First-principles data

formula  symmetry  system  theory  remark  result
chromous bromide (CrBr₂)  P4₂/mnm  (001)-oriented surface, 9.4 Å thick film  GGA-PBEsol  -  max. atomic spin moment m_s 3.727 Bohr magnetons
β-dialuminium titanium pentaoxide  Cmcm  substitutional Ru on the Al site, substitution level 1/12  GGA-PBEsol  -  net spin magnetisation per cell 1 Bohr magnetons; max. atomic spin moment m_s 0.613 Bohr magnetons
K2 O3 S1 W1  P1̄  substitutional P on the S site, substitution level 1/4  GGA-PBEsol  -  net spin magnetisation per cell 1 Bohr magnetons; max. atomic spin moment m_s 0.367 Bohr magnetons
Ba1 O6 Pt1 Te1  P312  (112̄0)-oriented surface, 7.9 Å thick film  HISS  doubtful: the cells may differ in a second way, such as a distortion that only some of them made, so their differences needn't come from the stated change  EA 4.31 eV
scandium aluminum nitride ScAl₂N₃  Cm  -  GW (G0W0@r2SCAN)  -  theoretical maximum gap around the Fermi energy 4.908 eV; theoretical E_gap (HOMO-LUMO) 4.908 eV
copper zinc germanide Cu₁₄ZnGe  Amm2  neutral vacant Cu site (site 1 of 7), cell size N_atoms = 48  HSE  -  electronic density of states near the Fermi level (within about 0.4 eV) 0.237 states/eV per atom
silver copper bismuth fluoride AgCu₂BiF₈  I422  neutral interstitial Ag, pure-element reservoirs, 24-atom supercell  HSE  doubtful: it includes the strain energy of another functional's geometry  defect formation enthalpy ΔH_f 2.94 eV
ordered Ba₀.₅Sr₀.₅ZnSi₀.₅Sn₀.₅  P3m1  neutral vacant Zn site (next to 3 Sn), cell size N_atoms = 24  HSE  -  electronic density of states near the Fermi level (within about 0.4 eV) 0.209 states/eV per atom
nickel aluminum phosphide Ni₂AlP  P2₁/c  (001)-oriented surface, 7.8 Å thick film  GGA-PBEsol  -  electronic density of states near the Fermi level (within about 0.2 eV) 0.602 states/eV per atom
Ca1 F6 He2 Zr1  Fm3̄m  (110)-oriented surface, 9.0 Å thick film  GGA-PBEsol  -  surface energy per unit area 0.55 J m-2
Ag8Al  I4/mmm  (100) surface, 8.5 Å film  GGA-PBEsol  -  workfunction 4.40 eV
In3AsSb2  P-4m2  Mg substituting for In (site 3 of 4), 1 in 12  vdW-DF-cx  doubtful: it includes the strain energy of another functional's geometry  substitution energy -0.09 eV
CaAu₆Ga₂ intermetallic  P3̄1m  neutral interstitial Ga, cell size N_atoms = 27  r²SCAN  -  electronic density of states near the Fermi level (within about 0.4 eV) 0.312 states/eV per atom
rubidium vanadium fluoride Rb₂VF₄  I4/mmm  substitutional Ba on the Rb site, substitution level 1/8  GGA-PBEsol  -  substitution energy 0.70 eV
MnFe₇ intermetallic  I4/mmm  (100)-oriented surface, 5.9 Å thick film  HISS  doubtful: it includes the strain energy of another functional's geometry  surface energy per unit area 1.86 J m-2
Ag3VS3Se  R3m  neutral V interstitial, 32-atom cell, from the pure elements  GGA-PBEsol  -  defect formation enthalpy ΔH_f 1.37 eV
zirconium aluminum indium nitride Zr₁₂AlIn₅N₆  P6̄2m  -  HSE  -  theoretical energy band gap 0.00 eV
potassium platinum oxide K₃Pt₂O₄  Cmcm  neutral vacant Pt site (site 1 of 2), pure-element reservoirs, 36-atom supercell  PET-OMat-S (machine-learned potential)  -  defect formation enthalpy ΔH_f 1.82 eV
Ca2Nb4IrPt3  Amm2  -  PET-OMAD-S (machine-learned potential)  doubtful: it relaxed to a cell whose proportions differ from the given one's by over 8%  ΔE_f -0.36 eV per atom
ordered In₀.₆Ga₀.₄P₀.₄Sb₀.₆  R3m  (112̄0)-oriented surface, 8.6 Å thick film  HISS+SOC  -  theoretical E_g (direct) 1.649 eV
Hf4Zr2CN5  C2/m  neutral Hf vacancy, 36-atom cell, from the pure elements  r²SCAN  doubtful  defect formation enthalpy ΔH_f 2.63 eV
ytterbium nickel phosphide YbNi₂P₂  I4/mmm  (100)-oriented surface, 5.8 Å thick film  r²SCAN  doubtful  electronic density of states near the Fermi level (within about 0.2 eV) 1.387 states/eV per atom
ScZrIn intermetallic  I4mm  (100)-oriented surface, 6.6 Å thick film  GGA-PBEsol  -  surface energy per unit area 1.52 J m-2
RhPt₃Pd₃ intermetallic  R3̄  -  GGA-PBEsol  -  electronic density of states near the Fermi level (within about 0.4 eV) 1.598 states/eV per atom